Formula	Case	Theory	Remark	Absolute value of C_Q(¹⁷O), averaged over 32 sites [MHz]	¹⁷O NMR quadrupolar coupling magnitude abs(C_Q), lowest of 32 sites [MHz]	Maximum magnitude of the ¹⁷O quadrupolar coupling constant C_Q over 32 sites [MHz]	1σ width of the distribution of oxygen-17 quadrupolar coupling (C_Q) magnitudes over 32 sites [MHz]	Unsigned ¹⁷O QCC (C_Q), avg. of the 3 O(2 Ga, 1 Zn) sites [MHz]	Size of the quadrupole coupling C_Q of ¹⁷O (mean over the 4 sites where it's bonded to 2 In) [MHz]
a-InGaZnO₄ obtained at a quenching rate of 270 K ps⁻¹	hydroxyl's O at interstitial H (charge -1; with two electrons trapped on metals)	LAK on r2SCAN geometries	such values missed their lab check; a learned potential made the glass; some sites may ionize in a larger cell; some sites aren't minima in HSE06; most sites include a lasting rearrangement of the glass; most sites are probably less stable than at charge +1	5.79	3.51	7.45	1.10	5.37	5.96